Computed values

Formula, Space group, Method, Result
Cl₅FRb₆, C2/m, r2SCAN+rVV10, electron effective mass at 10° from the normal to the ab plane 0.45 m_e; conduction-band effective mass normal to that direction 0.44 m_e
InLaO₃, P2₁/m, DFT (r2SCAN), m_e* at 8° from c 0.47 m_e; m_e* along b 0.48 m_e; electron mass in a direction 8° away from the perpendicular to the b–c plane 0.53 m_e
BaCrF₇Mg, P2₁/c, r2SCAN+U, effective electron mass at 2° to the a direction 12 m_e; m_e* along b 14 m_e
FrAsP2O8, P-3, DFT (r2SCAN), ab-plane effective electron mass 1.2 m_e; electron mass parallel to the c-axis 1.8 m_e